With transition-state theory on HSE06-D3(BJ)//r2SCAN+rVV10, we obtain for the etch step (*Ge)SiCl3 + Cl(g) → *Ge• + SiCl4(g) (Cl• breaking the last Si-Ge back bond, from the Si side; once the site has reacted with 2 Cl2; Ge in place of two of the site's Si neighbours) on mono-Cl-terminated Si(100)-(2×1) (one Cl bonded to each dimer atom) (periodic surface cell, 1.18 nm² in area) (remark: this method missed its lab check on barriers; includes the strain of a crowded layer; semilocal DFT tends to lower or remove radicals' barriers) a log10 of the rate constant of crossing the barrier in s⁻¹ (from the adsorbed state, 25 °C) of 2.5, a log10 of the rate constant of crossing the barrier in s⁻¹ (from the adsorbed state, 250 °C) of 6.9 and a log10 of the rate constant of crossing the barrier in s⁻¹ (from the adsorbed state, 600 °C) of 9.2.